tetragonal CuYCl4 (I41/a, no. 88)
functional: HSE06
theoretical minimum direct band gap: 3.99 eV

orthorhombic molybdenum diphosphide (Cmc21, no. 36), wavelength: 633, thickness: 10
functional: r2SCAN, for the best-conducting or the mean polarisation
interband onset energy (interband ε₂ = 1, best-conducting or average polarisation): 0.54 eV

rhombohedral SnSb4 (R-3m, no. 166)
functional: rev-vdW-DF2
net magnetic moment μ: 0.00 μ_B/atom

monoclinic yttrium chloride (C2/m, no. 12)
functional: HSE06
theoretical band gap: 6.02 eV